| formula | symmetry | case | theory | remark | result |
|---|---|---|---|---|---|
| CrCo | P4/mmm | - | r2SCAN | the magnetic order is undecided | magnetic moment 0.00 μB per atom |
| ScRh2F9 | P321 | - | r2SCAN | - | volume 12.5 Å³ per atom |
| In2BiSb | I-42d | - | r2SCAN+rVV10 | - | bulk modulus 42 GPa |
| Rb2ZnGeTe4 | I-42m | start: r²SCAN | GW (G0W0@r2SCAN) | - | computed band gap 1.80 eV |
| Y4CN | Imma | (001) surface | r2SCAN+rVV10 | - | surface energy 1.13 J/m² |
| ordered FeGa0.2Al0.8 | P4/mmm | (110) facet | r2SCAN | - | work function 4.52 eV |
| ordered CuGaTe1.5S0.5 | C2 | neutral V(Cu) center, Cu-rich | r2SCAN | - | formation energy 0.21 eV |
| NbNi2Se3 | P2_1/m | - | PBEsol | - | formation energy -0.59 eV per atom |
| Ti2WHg | P4/mmm | - | r2SCAN | - | bulk modulus 151 GPa |
| Cu2CdGeTe2Se2 | C2 | (111) surface | r2SCAN | may be polar | surface energy 0.42 J/m² |
| La2Ru | R-3m | (0001) facet | r2SCAN | - | surface energy 0.32 J/m² |
| Ta44PdB90 | C2/m | - | r2SCAN | - | magnetic moment 0.00 μB per atom |